Crystal, Symmetry, System, Functional, Remark, Energy of formation [eV]
cubic ScIr2In, Fm-3m, "neutral V_In center, 32-atom cell, from the pure elements", r²SCAN, -, 3.51
Rb2Li2ZrTe4, C2, "neutral Li vacancy (site 2 of 2), 36-atom cell, from the pure elements", r2SCAN+D3(BJ), doubtful: it includes the strain energy of another functional's geometry, 2.83
HfRh4Ga3, P4/mmm, "neutral Ga vacancy (site 3 of 3), 32-atom cell, from the pure elements", r²SCAN, -, 1.42
trigonal Rb3NaRu2O8, P-3m1, "neutral V_Rb center (6-fold site), 42-atom cell, from the pure elements", MACE-MPA-0 (machine-learned potential), -, 2.60